First-principles data

rhombohedral CdGa4P4S (No. 160), element: P, site: P4
functional: the Bethe-Salpeter equation for an X-ray absorption spectrum (on r²SCAN's bands)
remark: at one of P's 4 sites
σ_abs at the first P K-edge XAS peak (BSE): 0.32 Mb

monoclinic Ho2Al2Ge3 (No. 12)
functional: r²SCAN
remark: 4f levels left out
computed band gap: 0.00 eV

orthorhombic AuAsS (No. 29)
functional: r²SCAN+D4
bulk modulus: 43 GPa

rhombohedral NaYSe2 (No. 166)
functional: r²SCAN
volume per atom: 25.5 Å^3/atom

GaAl3N4 (Pmn21), temperature: 300
functional: r²SCAN
κL,c(300 K) from DFT (r2SCAN) + phonon BTE: 127.17 W/(m·K)

monoclinic Be2Ge2AsP3 (No. 5)
functional: r²SCAN
total magnetic moment per atom: 0.00 μB per atom

AgAlO2 (Pna21)
functional: r²SCAN
calculated density: 5.44 g/cm3
decomposition energy (negative if stable): 83 meV/atom
E_coh per atom: 5.13 eV/atom

tetragonal Ca2InGe2 (No. 127), gap: HSE06, wavelength: 365, period: 100, width: 30, height: 150
functional: PBEsol, with independent particles
film refractive index at 365 nm: 2.04
extinction coefficient k of the film at 365 nm: 2.93

trigonal Pd5Al6(01-13) surface (No. 164)
functional: r²SCAN
surface energy per unit area: 1.28 J/m²

Cs2LiMnO4 (Cmc21)
functional: Boltzmann equation in r²SCAN+U
relative contribution of phonon coherences to the lattice thermal conductivity at 300 K (BTE, r2SCAN+U): 16.51 %
mean relative phonon linewidth at 300 K (BTE, r2SCAN+U): 4.26 %

orthorhombic ZnGa2O4 (No. 74)
functional: r²SCAN+U
formation enthalpy: -2.04 eV/atom

tetragonal Fe6IrSi(312) surface (No. 123)
functional: r²SCAN
E_vac − EF: 4.27 eV